DFT results

Ra3SrPo4 [Cmmm] was studied in r2SCAN+rVV10, where its electron occupation of the 6p subshell per polonium atom equals 5.4 and its barycentre of the filled part of the Po 6p band referenced to the valence band edge Ev equals -1.00 eV.
Sr2Pt4ZnSb3 [P-4m2] was studied in r2SCAN meta-GGA, where its electron occupation of the 5p subshell per antimony atom equals 3.7 and its EF-referenced center of mass of the occupied Sb 5p partial DOS equals -3.98 eV.